Computed values

At the r2SCAN level, In₇GaSn₄ in C2/m, monoclinic shows an interband ε2 (0.5 eV) of 184, an interband ε2 (0.75 eV) of 112, an interband ε2 (1 eV) of 70, an interband ε2 (1.25 eV) of 48, an interband ε2 (1.5 eV) of 34 and an interband ε2 (2 eV) of 21.
According to r2SCAN, Pd3PtCu2 in Cmmm has an interband ε2 (0.5 eV) of 94, an interband ε2 (0.75 eV) of 80, an interband ε2 (1 eV) of 50, an interband ε2 (1.25 eV) of 38, an interband ε2 (1.5 eV) of 29 and an interband ε2 (2 eV) of 18.
At the r2SCAN level, Ba₂Zn₃Ga in Cm, monoclinic shows an interband ε2 (0.5 eV) of 43, an interband ε2 (0.75 eV) of 37, an interband ε2 (1 eV) of 33, an interband ε2 (1.25 eV) of 24, an interband ε2 (1.5 eV) of 21 and an interband ε2 (2 eV) of 16.
At the r2SCAN level, GdAu in Cmcm, orthorhombic shows an interband ε2 (0.5 eV) of 62, an interband ε2 (0.75 eV) of 63, an interband ε2 (1 eV) of 36, an interband ε2 (1.25 eV) of 29, an interband ε2 (1.5 eV) of 22 and an interband ε2 (2 eV) of 14.